Crystal, Case, Method, Remark, Charge-transition level (+4/+3) above the valence band edge of bixbyite In2O3 [eV]
V_O–N complex near the a-Al2O3/bixbyite In2O3(001) interface, 2.4 Å into the bixbyite In2O3 from interface 1, TASK, one site in one model; a metastable level in HSE06; the defect moves or rebonds away from this site; includes a wider rearrangement of the stack; an unsure charge correction; the same calculation in HSE06 missed its lab check, 1.51